Within r2SCAN+rVV10, PdGeTe4 (space group P2/m) is found to have a modulus of rigidity of 28 GPa and an E-modulus of 73 GPa. Dy2Mn3Si5 (space group P4/mnc) was studied in DFT (r2SCAN), where its modulus of rigidity equals 92 GPa and its E-modulus equals 215 GPa. Within DFT (r2SCAN), Cs2BaNb2O7 (space group Fmm2) is found to have a modulus of rigidity of 28 GPa and an E-modulus of 71 GPa. Mo3Mn3B4 (space group Amm2) was studied in DFT (r2SCAN), where its modulus of rigidity equals 184 GPa and its E-modulus equals 443 GPa. β1-Mg3In was studied in DFT (r2SCAN), where its modulus of rigidity equals 20 GPa and its E-modulus equals 53 GPa. Within DFT (r2SCAN), Pd23CuSb12Te12 (space group R3) is found to have a modulus of rigidity of 27 GPa and an E-modulus of 75 GPa. CaSnF6 (space group R-3) was studied in r2SCAN+rVV10, where its modulus of rigidity equals 16 GPa and its E-modulus equals 37 GPa. Cu was studied in r2SCAN+rVV10, where its modulus of rigidity equals 60 GPa and its E-modulus equals 162 GPa. Measurements on Cu (Fm-3m) find a shear modulus of 48.3 GPa (293 K, 99.9% purity) and a Young's modulus of 130 GPa (soft). Ca2AgMn2V3O12 (space group I41/acd) was studied in r2SCAN+U, where its modulus of rigidity equals 43 GPa and its E-modulus equals 114 GPa. Hf5N2 (space group C2/c) was studied in DFT (r2SCAN), where its modulus of rigidity equals 88 GPa and its E-modulus equals 226 GPa. SrMg4Ag (space group Pmma) was studied in DFT (r2SCAN), where its modulus of rigidity equals 20 GPa and its E-modulus equals 50 GPa. Within r2SCAN+rVV10, Na2Gd2Sb2Se9 (space group C2/m) is found to have a modulus of rigidity of 20 GPa and an E-modulus of 49 GPa. ferropseudobrookite (FeTi2O5) was studied in r2SCAN+U, where its modulus of rigidity equals 66 GPa and its E-modulus equals 177 GPa. Within r2SCAN+U, MgFe2O(PO4)2 (space group Pnma) is found to have a modulus of rigidity of 45 GPa and an E-modulus of 114 GPa. Within r2SCAN+rVV10, Cu2MgIn2S5 (space group Cm) is found to have a modulus of rigidity of 24 GPa and an E-modulus of 66 GPa. Th2Tl (space group I4/mcm) was studied in DFT-PBEsol, where its modulus of rigidity equals 29 GPa and its E-modulus equals 76 GPa.